First-principles data

1. ZrCuSi₂ in P4/nmm, #129: LDA (VWN) DOS near EF (about ±0.2 eV) 0.412 states/eV per atom
2. CdZnSc₄O₈ in F4̄3m, #216, under 20 GPa pressure: DFT-r2SCAN lattice constant a 8.601 angstrom, density ρ 5.069 g cm⁻³, average distance from each atom to its closest neighbor 2.013 angstrom, average distance from the Sc site to its 6 nearest neighbors 2.062 angstrom
3. Ta₂GaC MAX phase: AM05 DOS near EF (about ±0.2 eV) 0.374 states/eV per atom
4. CoFe in R3̄m, #166: AM05 (remark: doubtful: it includes the strain energy of another functional's geometry) E_f 0.08 eV atom⁻¹